{"formula": "amorphous SiO2 with 2.1 OSiMe3 and 2.1 OH per nm²", "case": "reacted 3-hexyne (turned into C7H13 (with CH3 from the slab, on Si)), coverage 0.69 per nm²", "xc": "r2SCAN on r2SCAN+rVV10 geometries", "remark": "one small patch, and a learned potential made the glass; the surface is metastable, as it has a lower form; other products may be lower", "adsorption-induced vacuum level shift ΔE_vac (relative to the surface without adsorbate) [eV]": 0.00}